Computed values

With r2SCAN meta-GGA, we obtain for an H atom (of a hydroxyl; nearest O at 0.971 and 2.20 Å; its O has Ga at 1.97 Å (which has 5 O), Ga at 2.09 Å (5 O), Zn at 2.35 Å (5 O)) at interstitial H (charge -1; as a hydroxyl; nearest metals Ga at 2.5 Å, Ga at 2.5 Å, Ga at 2.8 Å, Ga at 2.9 Å and In at 3.0 Å) in InGaZnO4 in the amorphous state (remark: such values missed their lab check, which had only other elements; a learned potential made the glass; metals trap two of the electrons, and in HSE06 such forms are almost never as stable as charge +1; includes a lasting rearrangement of the glass) a ²H C_Q of 0.277 MHz and an asymmetry parameter η of the electric field gradient tensor of 0.02.
With HSE06 on r2SCAN geometries, we obtain for an O atom (bonded to 2 In and 1 Zn at 2.00 to 2.09 Å) in amorphous InGaZnO_x (In/Ga/Zn molar ratio 2/1/2) (sample 3, generated by quenching, no defect introduced) (remark: such values missed their lab check; a learned potential made the glass) a ¹⁷O quadrupole coupling constant (C_Q) of 4.90 MHz.
With harmonic transition-state theory on r2SCAN+rVV10//rev-vdW-DF2, we obtain for the reaction Mo((CH3)3CN)2(N(CH3)2)2* → Mo((CH3)3CN)2(CH3NCH2)(N(CH3)2)* + H* on Mo(321) (remark: the same calculation in rev-vdW-DF2 missed its lab check on barriers; only an estimate, as no saddle converged; further bonds break past the saddle) a log₁₀ of the forward rate constant kf (s⁻¹) at 200 °C of 9.2, a log₁₀ of the forward rate constant kf (s⁻¹) at 300 °C of 9.8, a log₁₀ of the forward rate constant kf (s⁻¹) at 400 °C of 10.2, a log10 of the reverse rate constant in s⁻¹ at 300 °C, per site at unit coverages of -4.9 and a reactive sticking coefficient at 300 °C (log10) of 0.0.
With CCSD(T)//PBE0-D3(BJ), we obtain for the gas-phase reaction AlH2Cl → AlH + HCl (remark: not checked against measurements) a heat of reaction at 298 K (ΔH, negative if exothermic) of 271.1 kJ/mol.
With r2SCAN-D4//ωB97X-D3(BJ), we obtain for the gas-phase ion-pair formation e⁻ + La(OMe)3 → La(OMe)2⁺ + OCH3⁻ + e⁻ (remark: not checked against measurements) a reaction threshold energy from thermochemistry at 0 K of 7.76 eV.
Calculations on the gas-phase dissociative electron attachment e⁻ + Ni(CO)3(NCMe) → Ni(CO)2(NCMe)⁻ + CO (NCMe: acetonitrile) with PBE0-D3(BJ)//ωB97X-D3(BJ) (remark: not checked against measurements) yield a reaction threshold energy from thermochemistry at 0 K of 0.71 eV.
With ωB97X-D3(BJ), we obtain for the gas-phase reaction AlH(CH3)2 + HCOOH → Al(HCOO)(CH3)2 + H2 a bond length r(Al–H) (reactant 1, reacting bond) of 1.59 Å, a Mayer bond order of the reacting Al-H bond in the first reactant of 0.94, an Al Hirshfeld charge (first reactant) of 0.55 e, a bond distance d(H–O) (reactant 2, reacting bond) of 0.97 Å and a H–O Mayer bond order in the second reactant (reacting bond) of 0.95.
With r2SCAN ΔSCF on r2SCAN+rVV10 geometries, we obtain for a surface Hf atom (bonded to 6 O, and to Cl of the adsorbate; 2.0 Å below the adsorbate-free surface's top heavy atom; one of 3 alike) beside the adsorbed product of the step O-H* + MoOCl4 → O-MoOCl3* + HCl on hydroxylated monoclinic HfO2(-111), with 2.3 terminal OH and 2.3 bridging OH per nm² (coverage 0.76 per nm²) (remark: its lab check passed, but had no case like this; the product may have lower forms; less sure for a transition metal in a compound) a Hf 4f7/2 BE shift from the substrate signal of 0.23 eV, an initial-state contribution to the substrate-referenced hafnium 4f7/2 binding-energy shift of 0.23 eV and a relaxation contribution to the Hf 4f7/2 chemical shift with respect to the substrate peak of 0.00 eV.